Computed values

## theta-AlF3, F_i, under the most favorable growth conditions for the defect
r2SCAN with HSE06 band edges results
formation energy (EF = Eg/2): 1.17 eV

## Ga2Si2O7 (P21/c, no. 14), N_O, 4e site, x = 0.1, y = 0.21, z = 0.31, in the growth limit that most favours the defect
r2SCAN with HSE06 band edges results
remark: further charges may be stable
formation energy (EF = Eg/2): 2.51 eV

## wurtsalt ZnZrN2 (P3m1), Li on Zn's site, in equilibrium with the phases into which the crystal would decompose
r2SCAN with HSE06 band edges results
formation energy (EF = Eg/2): 0.69 eV

## BaAsSe3 (P21/c, no. 14), Br_Se, 4e site, x = 0.13, y = 0.19, z = 0.95, in the growth limit that most favours the defect
r2SCAN+rVV10 with HSE06 band edges results
remark: further charges may be stable
formation energy (EF = Eg/2): 1.24 eV